[r²SCAN+rVV10] OH-terminated α-cristobalite SiO2(101) with 4.9 single Si-OH groups per nm², band of the Si-O stretch of OH bonded to Hf and Si (one mode per cell) at the reacting site after the step O-HfCl3* + iPrOH → O-HfCl2(OiPr)* + HCl (earlier: HfCl4 binds at O-H and loses Cl as HCl), supercell cross-section 1.6 nm² (remark: the product may have lower forms): average length of the stretching bonds = 1.668 Å, axial component of the bond's Cartesian interatomic force constant = 19.8 eV/Å²
[GGA-PBEsol] Si(100)-(2×1):H with one H bonded to each Si of every dimer, band of the Si-H stretch of SiH bonded to three Si (the higher in wavenumber of 2 such; 2 modes per cell) at the reacting site after the step Si-H* + Mo(NtBu)2(NMe2)2 → Si-Mo(NtBu)2(NMe2)* + HNMe2, supercell cross-section 1.2 nm² (remark: the product may have lower forms): average length of the stretching bonds = 1.504 Å